Calculated properties

When Ru₂Cu (R32, rhombohedral) is calculated with optB88-vdW, the density of electronic states g(E) within roughly 0.2 eV on either side of the Fermi level is 1.356 states/eV per atom.
When ScLaO₃ (C2/c, monoclinic) is calculated with MACE-MPA-0 (machine-learned potential), the Voigt–Reuss–Hill shear modulus is 72.77 GPa, the Hill-averaged Young's modulus is 186.0 GPa, the maximum phonon frequency at Γ (simulation cell) is 661.7 1/cm, the Poisson's ratio (Voigt–Reuss–Hill average) is 0.278, the longitudinal wave speed c_L in a polycrystal is 6.458 km/s and the polycrystalline shear wave velocity is 3.580 km/s.